Within r2SCAN meta-GGA, ordered PdSi0.5Ge0.5 (space group No. 26) (remark: doubtful: it includes the strain energy of another functional's geometry) is found to have an energy of mixing from PdGe and PdSi in the Pnma structure of 14.30 meV/atom.